Compound  Space group  System  measured  Theory  Remark  Result
ordered In0.5Ga0.5As(11-20) surface  No. 166  9.6 Å thick  In0.5Ga0.5As (alloy): band gap 0.8 eV (polycrystal, 100 K, direct, n = 5e16 to 2.5e18 cm-3, photoconductivity)  PBEsol  -  computed bandgap 0.00 eV
Li4RuH6  R-3c  neutral Ru vacancy, 44-atom cell, from the pure elements  -  MACE-MPA-0 (machine-learned potential)  -  E_form 4.13 eV
Ni8Ga2Sb  -  (001)-cut slab, ~11 Å thick, indexed on the ordered crystal's axes  -  vdW-DF3-opt2  -  mean density of states in a window of roughly ±0.2 eV centred on E_F 0.888 states/eV per atom
wurtzite-stannite Li2CdGeS4(010) surface  -  13.6 Å thick  -  PBEsol  -  E_vac − E_CBM 3.58 eV
Sb6SSe3Te5  No. 8  two-dimensional crystal, number of layers: 2  -  LDA  doubtful  ionization energy 5.15 eV
ordered Cu2MgSi0.5Ge0.5Se1.5S2.5  No. 8  -  -  r2SCAN  -  computed bandgap 1.12 eV
HoCo2Si2  I4/mmm  -  -  HSE06  -  magnetization M 0.81 μB per atom
Cs2AgAuCl2F4  No. 69  -  -  OFR2  doubtful: it includes the strain energy of another functional's geometry  E_form -1.58 eV/atom
ordered Hf0.5Zr0.5Se1.5Te0.5  No. 164  Br dopant on a Se site (site 1 of 3), on 1 of 18 sublattice sites  -  TM  -  mean density of states in a window of roughly ±0.4 eV centred on E_F 0.293 states/eV per atom
Fe3Co3Ga2  No. 47  -  -  r2SCAN  -  E_form -0.17 eV/atom
TiNbW2N4  Amm2  F substituting for N (next to 2 Nb, 1 Ti and 3 W), 1 in 12  -  PBEsol  doubtful: the cell isn't fully relaxed  energy of substitution 2.29 eV
ordered Ba0.5Sr0.25Ca0.25(110) surface  No. 99  10.1 Å thick  -  PBEsol  -  mean density of states in a window of roughly ±0.2 eV centred on E_F 1.330 states/eV per atom